Computed values

uncovered (0001) face of ruthenium, surface Ru atom (bonded to H and 9 Ru, and to C of the adsorbate; level with the adsorbate-free surface's top heavy atom) beside reacted tricarbonyl(2,3-dimethylbutadiene)ruthenium (split into C8H10O2Ru (on Ru) and CO (on Ru)), coverage 0.99 per nm²
functional: r2SCAN+rVV10
remark: other products may be lower
d(Ru–H): 1.92 Å
min. Ru-Ru bond distance: 2.58 Å
maximum Ru–Ru bond length: 2.74 Å
Ru(surface)-C(adsorbate) bond distance: 2.27 Å